DFT (r2SCAN) run on MnFe2ZnN (space group P4/mmm) finished: lattice constant a = 3.770 Å, lattice constant c = 4.017 Å, density = 7.154 g/cm³, mean distance to the nearest neighbour = 2.066 Å, shortest distance from N to its first shell of neighbours = 1.885 Å, longest distance from N to its first shell of neighbours = 2.009 Å
PET-OMAD-S (machine-learned potential) run on Pd4Se (space group P-421c, no. 114) (remark: without LO-TO splitting) finished: top optical phonon = 234 cm⁻¹
DFT (PBEsol) run on Zn2CdTe3 (space group Cmc21, no. 36) finished: theoretical smallest direct gap = 1.037 eV
DFT (PBEsol) run on SrCa3O4 (space group Pm-3m, no. 221) finished: lowest optical phonon at the zone centre (negative if imaginary) = 149.4 cm⁻¹, mean electronic relative permittivity = 3.873, long-wavelength refractive index (mean over directions) = 1.968, birefringence (extraordinary less ordinary index) = 0.000
DFT (PBEsol) run on Be2CdHgSe4 (space group I-4, no. 82) finished: lowest optical phonon at the zone centre (negative if imaginary) = 45.77 cm⁻¹, mean electronic relative permittivity = 7.972, mean lattice thermal conductivity at 300 K = 3.420 W/(m K), lattice thermal conductivity across the c axis at 300 K = 3.671 W/(m K), lattice thermal conductivity along the c axis at 300 K = 2.919 W/(m K), mean lattice thermal conductivity at 300 K with a single isotope of each element = 3.470 W/(m K)
HLE16 run on K4InI3Br2 (space group C2/m, no. 12) finished: mean electronic relative permittivity = 2.612, long-wavelength refractive index (mean over directions) = 1.616
DFT (PBEsol) run on NbVP (space group P-62m, no. 189) (remark: doubtful) finished: resistivity at 300 K = 74.5 μΩ cm
DFT (PBEsol) run on Ba2ScHfO6 (space group Fm-3m) (remark: without LO-TO splitting) finished: top optical phonon = 756 cm⁻¹
hybrid DFT (HSE06) run on TaPdIn (space group Cmcm) finished: density of states within about 0.2 eV of the Fermi level = 0.286 states/eV per atom
rVV10 run on As3PTe6 (space group Pm, no. 6) finished: volume = 29.6 Å³ per atom
r²SCAN0 run on Al2B2P3Sb (space group R3m, no. 160) finished: volume = 17.5 Å³ per atom
optPBE-vdW run on Ga2Al3As5 (space group Cm, no. 8) finished: theoretical smallest direct gap = 1.007 eV
DFT (r2SCAN) run on Li3SbSe3S (space group Cm, no. 8) (remark: without LO-TO splitting) finished: top optical phonon = 378 cm⁻¹
DFT (PBEsol) run on Na2LuScSeS3 (space group Pm) (remark: without LO-TO splitting) finished: top optical phonon = 294 cm⁻¹
hybrid DFT (HSE06) run on SrZn3Si (space group I4mm) (remark: without LO-TO splitting) finished: top optical phonon = 287 cm⁻¹
hybrid DFT (HSE06) run on TlNaCdSnS4 (space group I-4, no. 82) finished: volume = 27.4 Å³ per atom
r²SCAN+SOC run on WC2 (space group R-3m, no. 166) finished: density of states within about 0.2 eV of the Fermi level = 0.212 states/eV per atom
DFT (PBEsol) run on Mg2SeTe (space group R-3m, no. 166), at 4 gigapascals finished: theoretical band gap = 0.47 eV
r²SCAN+D3(BJ) run on YHAt2 (space group P63/mmc, no. 194) finished: theoretical smallest direct gap = 3.147 eV
DFT (r2SCAN) run on Hf3NbTa4Ge4 (space group Amm2, no. 38) finished: density = 12.64 g/cm³, mean distance to the nearest neighbour = 2.732 Å, lattice constant a = 5.430 Å, lattice constant b = 5.430 Å, lattice constant c = 14.63 Å, mean distance from Hf to its 5 nearest neighbours = 2.770 Å
DFT (PBEsol) run on CuInSe2 (space group P-4m2, no. 115), (001) in-plane biaxial strain of -1.5% finished: theoretical band gap = 0.00 eV [measured: unstrained CuInSe2 (chalcopyrite, I-42d): band gap 1.04 eV]
DFT (r2SCAN) run on Fr2NbSeCl5 (space group I4mm, no. 107), ε_[001] = -1.5%, uniaxial finished: volume = 33.4 Å³ per atom
hybrid DFT (HSE06) run on Y2Ni2Al (space group Immm) finished: energy of formation = -0.56 eV per atom
PET-OMAD-S (machine-learned potential) run on In5Ga2Sb3As4 (space group R3m, no. 160) finished: volume = 29.3 Å³ per atom